Within RPBE on r²SCAN geometries, Y impurity in AlMo3 [Pm-3n] (Δμi ≤ 0 and vacancy E_f ≥ 0 as the only bounds on the rich limits, no limits from other compounds) (remark: the same calculation in r2SCAN missed its lab check) is found to have an equilibrium activation energy of diffusion by Mo vacancies, from its most stable site (Mo-rich) of 5.78 eV and an equilibrium activation energy of diffusion by Mo vacancies, from its most stable site (Al-rich) of 5.47 eV.